Computed values

With PBEsol, we obtain for the band of the symmetric N-H stretch of NH2 bonded to Si (3 modes per cell) at the reacting site before the step N-H* + SiMe3(NMe2) → N-SiMe3* + HNMe2 on NH2/H-terminated Si(100)-(2×1) (one of each per dimer, all NH2 on the same side of the dimer row) (1.2 nm² surface cell) a harmonic freq. (intensity-weighted avg.) of 3391 cm-1.
With ωB97M-V/SMD//B3LYP-D4, we obtain for the first transition state for cleavage of the Si–Ge bond in the SiGe cluster model SiH(GeH3)F-GeH3 by OH⁻ in aqueous solution (3 further explicit waters, etchant at 1 mol/L, associative path; at this point: Si-O forms and 2 H transfers) a Si(central)–Ge(leaving) Wiberg index of 0.96, a q_IAO(central Si) of 0.80 e, an intrinsic atomic orbital (IAO) charge of the departing germanium of 0.20 e and a forming-bond Si–O Wiberg index of 0.15.
With rev-vdW-DF2//r²SCAN+rVV10, we obtain for HfCl4 adsorbed on a full inhibitor layer of iodoethane (bound by EtI → C2H5* + I*; 2.7 per nm²) on bare copper(111) (surface cell area 1.48 nm²) (remark: not checked against measurements; the inhibitors move aside, over an unknown barrier) an adsorption energy of the intact molecule, negative when bound of -0.33 eV.
With ωB97M-V//ωB97X-D3(BJ), we obtain for electron-attachment-induced fragmentation of gaseous Al(CF3) into CF3⁻ and a neutral aluminum atom (remark: not checked against measurements) a 0 K thermochemical threshold energy of 1.37 eV.